Task: estimate the PBEsol result for the (010) surface of AlCu (P2$_{1}$/m) (8.1-Å-thick slab).
Answer: E$_{surf}$ 1.55 J/m2

Q: What does HSE06@PBE give for the (100) surface of LiInO2 (I41/amd) (4.3 Å film)?
A: The ionization potential is 6.59 eV.